First-principles data

We ran r2SCAN+D3(BJ)-ATM on In3Ga2As4Sb [R3m] (under biaxial strain of -1% in the (0001) plane) and found that its E_strained − E_unstrained is 2.126 meV/atom and its average in-plane stress (tensile positive) is -1.273 GPa. When B1 zinc(II) oxide (under uniaxial strain of -0.5% in the [111] direction) is calculated with r2SCAN meta-GGA, the E_strained − E_unstrained is 0.186 meV/atom and the uniaxial tensile stress (negative in compression) is -1.226 GPa.